With PBEsol on HSE06 geometries, we obtain for F_N in wurtzite GaN (P63mc, hexagonal) (charge +1, spin 1/2, about Cs symmetry, nucleus: Ga with 3 N at 1.95 Å, with the most spin) (remark: this charge is never the stable one; the isotropic part lacks core polarization) an isotropic hf interaction constant a of ⁶⁹Ga of 1484 MHz and an axial hyperfine coupling constant b of ⁶⁹Ga (with A∥ = a + 2b) of 70.4 MHz. Calculations on V_O–V_Ga in beta-Ga2O3 (C2/m, monoclinic) (charge 0, spin 1/2, on the Ga site with 4 O at a mean 1.84 Å and the O site with 3 Ga at a mean 1.91 Å, about Cs symmetry, nucleus: Ga with 6 O at 1.96 to 2.03 Å, part of the defect, 3.67 Å from the atom with the most spin) with DD-PBE0 on HSE06 geometries (remark: the isotropic part lacks core polarization) yield an isotropic hf interaction constant a of ⁶⁹Ga of -2.00 MHz and an axial hyperfine coupling constant b of ⁶⁹Ga (with A∥ = a + 2b) of 0.39 MHz. With HSE06, we obtain for V_Zn–Sn_In in InGaZnO4 (P2/m, monoclinic) (Ga and Zn ordered in rows, charge 0, spin 1/2, on the In site with 6 O at a mean 2.19 Å, about C1 symmetry, nucleus: Ga with 5 O at 1.86 to 2.17 Å, 1.89 Å from the atom with the most spin) (remark: this charge is never the stable one; the isotropic part lacks core polarization) an isotropic hf interaction constant a of ⁶⁹Ga of -99.1 MHz and an axial hyperfine coupling constant b of ⁶⁹Ga (with A∥ = a + 2b) of -1.03 MHz. With r²SCAN on HSE06 geometries, we obtain for a vacancy of Ga next to interstitial H in zinc-blende GaAs (F-43m) (charge -1, spin 1/2, about Cs symmetry, nucleus: Ga with 4 As at 2.43 to 2.48 Å, 2.43 Å from the atom with the most spin, mean of 2 alike) (remark: probably depends on the cell's size; rough, as it's sensitive to the k-mesh; the isotropic part lacks core polarization; in a test radical the isotropic part was over 25% off the all-electron value) an isotropic hf interaction constant a of ⁶⁹Ga of -23.9 MHz and an axial hyperfine coupling constant b of ⁶⁹Ga (with A∥ = a + 2b) of 1.69 MHz.